Ag3Ge5P6 (I-43m) by r2SCAN meta-GGA => compression modulus 73 GPa